DFT results

- non-crystalline In–Ga–Zn oxide with [In]:[Ga]:[Zn] = 2:1:3, In atom (bonded to 6 O; 3.96 Å from the defect) at an O vacancy holding one H (charge +1; as H on metal; the missing O was bonded to 1 Ga and 3 Zn; nearest metals Zn at 1.8 Å, Zn at 2.0 Å, Zn at 2.3 Å, Ga at 2.9 Å and Zn at 3.4 Å): r2SCAN meta-GGA (remark: not checked against measurements; a learned potential made the glass; without the cell's charged background, about 0.2 eV higher per unit of positive charge; with the core hole its sign may differ) initial-state contribution to the In 1s binding energy shift from the average over In atoms in the defect-free film 0.22 eV, initial-state contribution to the In 1s binding energy shift, referenced to the same atom with no defect present 0.02 eV